Simulation summary

O_i near the a-HfO₂/a-In₃GaZn₂O₈ interface, 5.8 Å into the amorphous In3GaZn2O8 from interface 2, bonded to 1 O at charge +2, bonded to 1 Ga + 2 In + 1 Zn at charge -2; TASK (remark: one site in one model; shallow levels aren't counted; includes a wider rearrangement of the stack; the defect moves or rebonds away from this site); stable charge with the Fermi level at the VBM of amorphous In3GaZn2O8: 2 e; stable charge with the Fermi level at the CBM of amorphous In3GaZn2O8: -2 e
aluminum on the indium site near the interface of a-Al₂O₃ on a-In₃GaZn₂O₈, at a depth of 2.3 Å in amorphous In₃GaZn₂O₈ from interface 1; HISS (remark: one site in one model; shallow levels aren't counted); stable charge with the Fermi level at the VBM of amorphous In3GaZn2O8: 2 e; stable charge with the Fermi level at the CBM of amorphous In3GaZn2O8: 0.00 e